Within r²SCAN+rVV10, the reaction NH3(g) → NH2* + H* (dissociative adsorption; NH2 goes to the Ga atom and H to the N atom) at two top atoms that surface each other across a trough (bare Ga and bare N) on clean (10$\bar{1}$0) face of GaN (1.32 nm² supercell) is found to have a Bader charge of the reacting Ga atom at the transition state of 1.68 e and a Bader charge of the reacting H atom at the transition state of 0.51 e.